DFT results

When the F$_{O}$–W$_{In}$ pair in InGaZnO$_{4}$ in P2/m, #10 (cation-ordered cell, In site with 6 O neighbours (mean In–O 2.19 Å), O site with 1 Ga + 3 In neighbours (mean 2.15 Å), total moment 1 μB at q = +3 and 2 μB at q = +2) is calculated with r2SCAN meta-GGA (remark: the pair isn't bound at some charges; such barriers missed their lab check, and real ones can be far lower), the E$_{b}$,p (classical, CC diagram, q = +2 before capture) is 0.15 eV.
We ran HISS on the C$_{O}$–La$_{Hf}$ pair in baddeleyite-type HfO$_{2}$ (O site, CN = 3 (Hf), d$_{avg}$ = 2.08 Å, M = 0 μB (q = +3), 1 μB (q = +2)) (remark: it has rearranged away from the named sites; from an extrapolated curve; such barriers missed their lab check, and real ones can be far lower) and found that its classical barrier to electron trapping by the defect in charge state +3, from configuration-coordinate curves is 0.75 eV.
We ran DD-r²SCAN on Be on Ga's site next to a vacancy of N in wurtzite GaN in P63mc (net spin 1 μB at charge +1 and 0 μB at charge 0) (remark: one charge is never the lowest (negative U); from an extrapolated curve; such barriers missed their lab check, and real ones can be far lower) and found that its E$_{b}$,p (classical, CC diagram, q = 0 before capture) is 0.02 eV.
We ran HSE06 hybrid DFT on a Pd$_{Al}$ center in AlN (spin-polarized, total moment 1 μB at charge state -2 and 0 μB at charge state -3) (remark: the carrier changes its orbital on the way; such barriers missed their lab check, and real ones can be far lower) and found that its classical barrier to electron trapping by the defect in charge state -2, from configuration-coordinate curves is 0.04 eV and its Marcus barrier height for electron trapping at the defect with charge -2 is 0.04 eV.
We ran HISS on a Ni$_{La}$ center in A-type La$_{2}$O$_{3}$ (μ$_{tot}$(q = -1) = 2 μB, μ$_{tot}$(q = -2) = 1 μB, q = -2 in a metastable atomic configuration) (remark: it has rearranged away from the named sites; one vibration describes it poorly; such barriers missed their lab check, and real ones can be far lower) and found that its classical barrier to electron trapping by the defect in charge state -1, from configuration-coordinate curves is 0.00 eV and its Marcus barrier height for electron trapping at the defect with charge -1 is 0.00 eV.
We ran HSE06 hybrid DFT on a Mn$_{Si}$ center in 3C-SiC in F$\bar{4}$3m, #216 (spin-polarized, total moment 2 μB at charge state +1 and 3 μB at charge state 0) (remark: the carrier changes its orbital on the way; from an extrapolated curve; such barriers missed their lab check, and real ones can be far lower) and found that its classical barrier to electron trapping by the defect in charge state +1, from configuration-coordinate curves is 0.28 eV.
When interstitial Si in diamond cubic Si in Fd-3m (net spin 1 μB at charge +1 and 0 μB at charge 0, in a metastable form at charge +1) is calculated with r2SCAN meta-GGA (remark: one charge is never the lowest (negative U); the carrier changes its orbital on the way; one vibration describes it poorly; such barriers missed their lab check, and real ones can be far lower), the E$_{b}$,p (classical, CC diagram, q = 0 before capture) is 0.05 eV.
When the Sn$_{Ga}$–V$_{As}$ pair in GaAs (spin-polarized, total moment 0 μB at charge state 0 and 1 μB at charge state -1) is calculated with HSE06 hybrid DFT (remark: the same atoms are lower as another defect; such barriers missed their lab check, and real ones can be far lower), the classical barrier to electron trapping by the defect in charge state 0, from configuration-coordinate curves is 0.02 eV and the Marcus barrier height for electron trapping at the defect with charge 0 is 0.01 eV.